Within r²SCAN, Zr2SiP3 (P-4m2) is found to have a reflectance at a wavelength of 450 nm of 48 %, a reflectance at a wavelength of 550 nm of 46 %, a reflectance at a wavelength of 633 nm of 46 % and a reflectance at a wavelength of 650 nm of 46 %.
Within r²SCAN, SrMgSn₂ (Pnma) is found to have a reflectance at a wavelength of 450 nm of 58 %, a reflectance at a wavelength of 550 nm of 54 %, a reflectance at a wavelength of 633 nm of 50 % and a reflectance at a wavelength of 650 nm of 50 %.
Within r²SCAN, MgZn2-type Cu₂Cd is found to have a reflectance at a wavelength of 450 nm of 64 %, a reflectance at a wavelength of 550 nm of 76 %, a reflectance at a wavelength of 633 nm of 83 % and a reflectance at a wavelength of 650 nm of 84 %.
Within r²SCAN, Sc₅Ni₄Rh (P4/mmm) is found to have a reflectance at a wavelength of 450 nm of 35 %, a reflectance at a wavelength of 550 nm of 33 %, a reflectance at a wavelength of 633 nm of 44 % and a reflectance at a wavelength of 650 nm of 47 %.
Within r²SCAN, Th2Fe17 (R-3m) is found to have a reflectance at a wavelength of 450 nm of 53 %, a reflectance at a wavelength of 550 nm of 56 %, a reflectance at a wavelength of 633 nm of 57 % and a reflectance at a wavelength of 650 nm of 57 %.
Pd₅AlI₂ (I4/mmm) was studied in r²SCAN+rVV10, where its reflectance at a wavelength of 450 nm equals 48 %, its reflectance at a wavelength of 550 nm equals 56 %, its reflectance at a wavelength of 633 nm equals 56 % and its reflectance at a wavelength of 650 nm equals 56 %.
Within r²SCAN, Hf₂VRu₅B₂ (P4/mbm) is found to have a reflectance at a wavelength of 450 nm of 56 %, a reflectance at a wavelength of 550 nm of 55 %, a reflectance at a wavelength of 633 nm of 58 % and a reflectance at a wavelength of 650 nm of 58 %.
Within r²SCAN, Y₆CP₂Se₃ (C2/m) is found to have a reflectance at a wavelength of 450 nm of 27 %, a reflectance at a wavelength of 550 nm of 25 %, a reflectance at a wavelength of 633 nm of 21 % and a reflectance at a wavelength of 650 nm of 19 %.